First-principles data

According to HSE06, La$_3$AgSiS$_7$ (space group P6$_3$) (uniaxially strained by -0.75% along [0001]) has a calculated direct band gap of 2.969 eV.

At the rSCAN level, β-Si$_3$N$_4$ (P = 4 GPa, starting from P63) (remark: doubtful: it includes the strain energy of another functional's geometry) shows an enthalpy difference with respect to the I$\bar{4}$3d structure of -79.16 meV/atom.